Calculated properties

r²SCAN+rVV10 gives a free-standing 6-cation-layer (0001) slab of hexagonal P-3m1 La₂O₃ (1 Lu on La sites per 53 Å² surface cell, in the second cation layer, 2×2 supercell, bare, hkl referred to 3.9 × 3.9 × 6.1 Å) (remark: not checked against measurements) an average ECN of Lu of 6.7, an average Lu bond length of 2.313 Å, a ⟨q_Bader⟩ of Lu of 2.11 e and an average change in bond vectors far from the dopants of 0.01 Å.